Computed values

At the r²SCAN+rVV10 level, Hf$_{4}$TiSSe$_{9}$ in P3m1 shows a volume of 24.3 Å³/atom.
According to MACE-MPA-0 (machine-learned potential), AuAlTeSe in P4mm (at 8 GPa) has a volume of 21.0 Å³/atom.